Cs4SnGe3Br12 in Im-3m; r2SCAN with spin–orbit coupling; valence spin splitting: 0.00 meV; valence spin splitting coefficient α: 0.00 eV Å; conduction split off energy: 0.26 eV; conduction spin splitting: 0.00 meV; conduction spin splitting coefficient α: 0.00 eV Å
TlHgBrF2 in P2_1/m; r2SCAN with spin–orbit coupling; valence spin splitting: 0.00 meV; valence spin splitting coefficient α: 0.00 eV Å; conduction spin splitting: 0.00 meV; conduction spin splitting coefficient α: 0.00 eV Å
Rb2HgO in Cm; r2SCAN with spin–orbit coupling; valence spin splitting: 49 meV; conduction spin splitting: 79 meV; conduction spin splitting coefficient α: 0.44 eV Å
MgAlF5·2H2O in Imma; r2SCAN with spin–orbit coupling; valence spin splitting: 0.00 meV; valence spin splitting coefficient α: 0.00 eV Å; conduction spin splitting: 0.00 meV; conduction spin splitting coefficient α: 0.00 eV Å
Sc2O2Se in P-3m1; r2SCAN with spin–orbit coupling; valence spin splitting: 0.00 meV; valence spin splitting coefficient α: 0.00 eV Å; conduction spin splitting: 0.00 meV; conduction spin splitting coefficient α: 0.00 eV Å
C15H13Br4NO4 in P-1; r2SCAN with spin–orbit coupling; valence spin splitting: 0.00 meV; valence spin splitting coefficient α: 0.00 eV Å; conduction spin splitting: 0.00 meV; conduction spin splitting coefficient α: 0.00 eV Å
CdGa2Te2Se2 in C2; r2SCAN with spin–orbit coupling; valence spin splitting: 0.00 meV; valence spin splitting coefficient α: 0.09 eV Å; conduction spin splitting: 0.00 meV; conduction spin splitting coefficient α: 0.22 eV Å
α-strontium phosphate; r2SCAN with spin–orbit coupling; valence spin splitting: 0.00 meV; valence spin splitting coefficient α: 0.00 eV Å; conduction spin splitting: 0.00 meV; conduction spin splitting coefficient α: 0.00 eV Å
Y2HfS5 in Pnma; r2SCAN with spin–orbit coupling; valence spin splitting: 0.00 meV; valence spin splitting coefficient α: 0.00 eV Å; conduction spin splitting: 0.00 meV; conduction spin splitting coefficient α: 0.00 eV Å
CsNaAgBr3 in P21/m; r2SCAN with spin–orbit coupling; valence spin splitting: 0.00 meV; valence spin splitting coefficient α: 0.00 eV Å; conduction spin splitting: 0.00 meV; conduction spin splitting coefficient α: 0.00 eV Å
Rb2UHfO6 in Fm-3m; r2SCAN with spin–orbit coupling; valence spin splitting: 0.00 meV; valence spin splitting coefficient α: 0.00 eV Å; conduction spin splitting: 0.00 meV; conduction spin splitting coefficient α: 0.00 eV Å
FrCdCl3 in Pm-3m; r2SCAN with spin–orbit coupling; valence spin splitting: 0.00 meV; valence spin splitting coefficient α: 0.00 eV Å; conduction spin splitting: 0.00 meV; conduction spin splitting coefficient α: 0.00 eV Å
C12H12F6N2O4Si in P2_1/c; r2SCAN with spin–orbit coupling; valence spin splitting: 0.00 meV; valence spin splitting coefficient α: 0.00 eV Å; conduction spin splitting: 0.00 meV; conduction spin splitting coefficient α: 0.00 eV Å
matlockite-type barium hydride chloride; r2SCAN with spin–orbit coupling; valence spin splitting: 0.00 meV; valence spin splitting coefficient α: 0.00 eV Å; conduction spin splitting: 0.00 meV; conduction spin splitting coefficient α: 0.00 eV Å
KCOF3 in P21/c; r2SCAN with spin–orbit coupling; valence spin splitting: 0.00 meV; valence spin splitting coefficient α: 0.00 eV Å; conduction spin splitting: 0.00 meV; conduction spin splitting coefficient α: 0.00 eV Å
benzene I (C6H6); r2SCAN with spin–orbit coupling; valence spin splitting: 0.00 meV; valence spin splitting coefficient α: 0.00 eV Å; conduction spin splitting: 0.00 meV; conduction spin splitting coefficient α: 0.00 eV Å